Compound & Symmetry & Functional & Remark & Exothermicity of the F2 uptake reaction [eV per molecule] \\
\hline
intermetallic Mn4NiPt3 & I4/mmm & r2SCAN meta-GGA & the crystal is unstable & 8.36 \\